{"formula": "C₄Co₃Nb", "sg": "#221", "xc": "PBEsol", "heat of formation [eV atom⁻¹]": 0.50}
{"formula": "Ta2Nb2Ru", "sg": "I4/mmm", "xc": "HSE06", "remark": "doubtful: it includes the strain energy of another functional's geometry", "heat of formation [eV atom⁻¹]": -0.33}
{"formula": "CsHg₂Se₂Te₂Tl", "sg": "#5", "xc": "PET-MAD-S 1.6+D3(BJ) (machine-learned potential)", "heat of formation [eV atom⁻¹]": -0.49}
{"formula": "CaRhP", "sg": "P213", "xc": "vdW-DF3-opt1", "remark": "doubtful: it includes the strain energy of another functional's geometry", "heat of formation [eV atom⁻¹]": -1.06}
{"formula": "CaS₂Se₂Sr", "sg": "#30", "xc": "WC", "remark": "doubtful: it includes the strain energy of another functional's geometry", "heat of formation [eV atom⁻¹]": -1.38}
{"formula": "Y2CI2", "sg": "R-3m", "case": "sheet, 1 layer", "xc": "PET-OMAD-S+D3(BJ) (machine-learned potential)", "heat of formation [eV atom⁻¹]": -1.21}
{"formula": "OsAl2B2", "sg": "P4/mbm", "xc": "RPA@r²SCAN", "heat of formation [eV atom⁻¹]": -0.24}
{"formula": "Cs₃CuRb₂Sb₂", "sg": "#166", "xc": "PBEsol", "heat of formation [eV atom⁻¹]": -0.36}
{"formula": "AlCu₂InTe₄", "sg": "#82", "xc": "PET-OMat-S (machine-learned potential)", "heat of formation [eV atom⁻¹]": -0.31}
{"formula": "SnTi₂", "sg": "#63", "xc": "PBEsol", "heat of formation [eV atom⁻¹]": -0.39}
{"formula": "CaLaSe2", "sg": "P4/mmm", "xc": "r2SCAN", "heat of formation [eV atom⁻¹]": -2.24}
{"formula": "C₂GeInTi₄", "sg": "#187", "xc": "PBEsol", "heat of formation [eV atom⁻¹]": -0.84}
{"formula": "BrCs₅H₄", "sg": "#12", "xc": "r²SCAN+D3(BJ)", "heat of formation [eV atom⁻¹]": -0.65}
{"formula": "Al₃Nb₂Pd", "sg": "#194", "xc": "MACE-MPA-0 (machine-learned potential)", "heat of formation [eV atom⁻¹]": -0.58}
{"formula": "platinum digermanide", "sg": "#225", "xc": "HSE06", "remark": "doubtful: it includes the strain energy of another functional's geometry", "heat of formation [eV atom⁻¹]": -0.37}
{"formula": "Mg₅SrTe₆", "sg": "#12", "xc": "r2SCAN", "heat of formation [eV atom⁻¹]": -1.13}